GaMn₂Ti in P4/mmm, no. 123 | r²SCAN | reflectivity at 450 nm: 49 % | reflectivity at 550 nm: 55 % | reflectivity at 633 nm: 55 % | reflectivity at 650 nm: 55 %
Rh4Ir5 in Immm | r²SCAN | reflectivity at 450 nm: 77 % | reflectivity at 550 nm: 78 % | reflectivity at 633 nm: 78 % | reflectivity at 650 nm: 78 %
B₄Ir₂Rh₃Y₂ in Fmmm, no. 69 | r²SCAN | reflectivity at 450 nm: 42 % | reflectivity at 550 nm: 52 % | reflectivity at 633 nm: 54 % | reflectivity at 650 nm: 55 %
ScNi2Ge in P63/mmc | r²SCAN | reflectivity at 450 nm: 39 % | reflectivity at 550 nm: 41 % | reflectivity at 633 nm: 45 % | reflectivity at 650 nm: 47 %